CuCs5O2Te (#123) | GAM | bulk modulus 16 GPa
L10 PtPd (P4/mmm) | r2SCAN | formation energy -0.04 eV per atom